Calculated properties

(1 0 2) As4S3 surface (Pnma) by r²SCAN+rVV10 -> surface energy γ 0.16 J/m²
(1 1 0) Co2TiGe surface (Fm-3m) by DFT (r2SCAN) -> surface energy γ 2.20 J/m²